Computed values

Calculations on B-for-Mo substitution in amorphous MoN (sample mean, one value per site) with RPBE on r2SCAN geometries (remark: not checked against measurements; a learned potential made the glass; only 1 site gave a value; sites were chosen for an easy hop of the host's atom) yield a binding energy of the solute–V_Mo pair at neighbouring sites (positive = bound) of 0.61 eV.

With PBEsol on r2SCAN geometries, we obtain for Na-for-Mo substitution in amorphous Mo2C (sample mean, one value per site) (remark: not checked against measurements; a learned potential made the glass; only 1 site gave a value; sites were chosen for an easy hop of the host's atom) a binding energy of the solute–V_Mo pair at neighbouring sites (positive = bound) of 0.35 eV, a migration energy for exchange with a neighbouring Mo vacancy of 0.15 eV and an activation energy of the vacancy hop relative to that of Mo itself (difference in barriers minus vacancy binding) of -0.90 eV.